A Ge_Ga center in Co7Ga (Fm-3m) (1 in every 4 substituted) was studied in GGA-PBEsol, where its substitutional energy equals -0.09 eV.
Within r²SCAN, a Ca_Mg center in Mg2ScNi9 (R-3m) (1 in every 6 substituted) is found to have a substitutional energy of 0.27 eV.
Within GGA-PBEsol, a Te_S center (site 1 of 3) in wurtzstannite copper zinc tin sulfide (1 in every 16 substituted) is found to have a substitutional energy of 1.01 eV.
A Ta_Nb center in C14 Laves phase NbCo2 (1 in every 12 substituted) was studied in r²SCAN, where its substitutional energy equals -0.08 eV.
Within r²SCAN-L, a Ru_Mo center in MoB (molybdenum monoboride) (C2/c) (1 in every 14 substituted) (remark: doubtful: it includes the strain energy of another functional's geometry) is found to have a substitutional energy of 0.88 eV.
A Ge_Sn center in Sr2Pt4Ga3Sn (P-4m2) (1 in every 4 substituted) was studied in GGA-PBEsol, where its substitutional energy equals -0.10 eV.
Within HSE, an O_Se center in cubic palladium diselenide (1 in every 16 substituted) is found to have a substitutional energy of 0.14 eV.
A S_O center (next to 1 Mn and 2 Ti) in TiMnO4 (P21/c) (1 in every 24 substituted) was studied in HSE, where its substitutional energy equals 4.77 eV.